WAs (I4$_1$md, no. 109); TPSS; DOS within ~0.2 eV of E$_F$ 0.630 states/eV per atom; mean magnitude of the group velocity on the Fermi surface 4.081 10⁵ m/s
BaAl2Ti2O8 (P-3); G0W0+BSE; lowest direct exciton binding energy 2.436 eV; lowest bright exciton energy 4.720 eV; refractive index at 589 nm including excitonic effects 1.798
Cu$_8$In$_3$Sn (R3m, no. 160); optPBE-vdW; average volume per atom 15.8 Å^3/atom
BaRuO$_4$ (I4$_1$/amd, no. 141), on the lattice of CaRuO4; PBEsol; maximum spin magnetic moment on a single atom 0.962 Bohr magnetons; median energy of optical excitations 4.505 eV
beta-cristobalite SiO2 (I-42d), +6.75% shear strain between [100] and [001]; r2SCAN (remark: doubtful); hole eff. mass (directional harmonic avg.) 2.208 m₀
Mg$_2$GaVO$_6$ (R3, no. 146); WC; average volume per atom 10.1 Å^3/atom
FeRuCo$_{16}$ (C2/m, no. 12); MACE-MPA-0 (machine-learned potential); average volume per atom 11.2 Å^3/atom
lanthanum stannate pyrochlore, +0.75% shear strain between [001] and [110]; PBEsol; strain-induced change in total energy 0.211 meV per atom; shear stress τ 0.648 GPa
rock-salt indium monotelluride; r2SCAN; B$_0$ 47 GPa; vs experiment: bulk modulus 69.7 GPa (6-coordinate)
CBrN (R3m, no. 160), on the lattice of CIN; HSE06+D3; average distance from each atom to its closest neighbor 1.365 angstrom; Br-site bond distance averaged over the first neighbor shell 1.780 angstrom
palladium (Fm-3m, no. 225); PBEsol+DMFT; largest long-lived d-shell local moment in the paramagnetic state 0.133 Bohr magnetons; largest instantaneous d-shell magnetic moment 0.735 Bohr magnetons; quasiparticle mass renormalization 1.288
Zr$_3$Ta$_5$N$_6$ (C2/m, no. 12); PET-OMat-S (machine-learned potential); average volume per atom 12.7 Å^3/atom